First-principles data

Formula & Space group & System & Theory & Remark & ²⁷Al Fermi contact coupling A$_{iso}$ [MHz] & ²⁷Al anisotropic hyperfine constant b (A∥ = a + 2b) [MHz] \\
\hline
w-AlN & - & substitutional Ti on the Al site paired with substitutional O on the N site, charge 0, spin 1, about Cs symmetry, nucleus: Al with 4 N at 1.85 to 1.90 Å, 3.19 Å from the atom with the most spin & HSE06 & the isotropic part lacks core polarization & 3.49 & -0.40 \\
alpha-Al$_2$O$_3$ & R$\bar{3}$c, #167 & substitutional Mg on the Al site paired with substitutional C on the O site, charge 0, spin 1/2, about C1 symmetry, nucleus: Al with 5 O at 1.79 to 2.06 Å and 1 C at 2.00 Å, 2.0 Å from the atom with the most spin & r2SCAN on HSE06 geometries & the isotropic part lacks core polarization & 12.4 & 5.24 \\